DFT results

| crystal | symmetry | system | functional | result |
|---|---|---|---|---|
| ordered Ta0.125Nb0.875 (314) surface | I4/mmm | - | r²SCAN | surface energy per unit area 2.57 J m⁻² |
| TaNb2Te6 | C2/m | - | r2SCAN+D4 | bulk modulus K 38 GPa |
| Ca6Sn2O | Fm-3m | - | QSGW | computed bandgap energy 0.90 eV |
| SrLaAl4 | F-43m | - | r²SCAN | volume per atom 22.8 Å3/atom |
| V2WCr | Immm | - | r²SCAN | volume per atom 13.4 Å3/atom |
| Ti8Sn | I4/mmm | - | r2SCAN+rVV10 | theoretical density 5.27 g cm⁻³; decomposition energy (negative if stable) 40 meV atom⁻¹; cohesive energy 4.88 eV/atom; electronic density of states at the Fermi level N(E_F) 1.02 per eV per atom |
| MgScAlO4 | R3m | - | HSE06 | computed bandgap energy 6.12 eV |
| Sc2GeSe4 | Fd-3m | substitutional Mg impurity at the Sc site | the study of a defect (r2SCAN+rVV10, against HSE06's band edges) | E_f(defect) at E_F = (E_V + E_C)/2 for the most favorable chemical potentials -0.26 eV |